{"formula": "Hf3 Nb5 Ru4", "sg": "I4/mmm", "case": "uniaxially strained by -2% along [001]", "xc": "SevenNet-l3i5 (machine-learned potential)", "frequency of the lowest Γ-point optical mode (negative values denote imaginary frequencies) [cm-1]": -26.88}
{"formula": "Al4P3As", "sg": "I-42m", "case": "-1.2% uniaxial strain along [001]", "xc": "hybrid DFT (HSE06)", "theoretical direct band gap [eV]": 2.116}
{"formula": "HfRu2In", "sg": "Immm", "xc": "DFT (r2SCAN)", "mean atomic volume [A^3/atom]": 16.6}
{"formula": "Cu3AlS4", "sg": "I-42m", "case": "+2.25% uniaxial strain along [001]", "xc": "PET-MAD-S 1.6 (machine-learned potential)", "frequency of the lowest Γ-point optical mode (negative values denote imaginary frequencies) [cm-1]": 93.95}